First-principles data

Within EAM (force field), triclinic Co4FePtNi12 (P-1, No. 2) is found to have a cell volume per atom of 11.1 Å³/atom.
Within DFT (LDA), tetragonal PtNi4 (I4/mmm, No. 139) is found to have a cell volume per atom of 11.1 Å³/atom.
rhombohedral GaAl4N2As3 (R3m, No. 160) was studied in DFT (r2SCAN), where its cell volume per atom equals 17.7 Å³/atom.
tetragonal NbCu8 (I4/mmm, No. 139) was studied in GFN1-xTB (tight binding), where its cell volume per atom equals 14.2 Å³/atom.